{"formula": "NbO(OH)⁺ formation from gas-phase NbO2(OH) (e⁻ + NbO2(OH) → NbO(OH)⁺ + O + 2e⁻)", "xc": "B2GP-PLYP-D3(BJ)//ωB97X-D3(BJ)", "remark": "not checked against measurements", "thermodynamic threshold energy at 0 K [eV]": 14.14}
{"formula": "dissociative ionization of gaseous Ir(SiH3) by electron impact yielding Ir⁺ + SiH3 + 2 e⁻", "xc": "ωB97M-V//ωB97X-D3(BJ)", "remark": "not checked against measurements; a ground state's spin is unsure", "thermodynamic threshold energy at 0 K [eV]": 11.90}